| crystal | space group | system | functional | density of states within about 0.4 eV of the Fermi level [states/eV per atom] |
|---|---|---|---|---|
| ZrMoN₂ | P6̄m2 | neutral interstitial hydrogen atom, 32-atom simulation cell | DFT-LDA | 0.418 |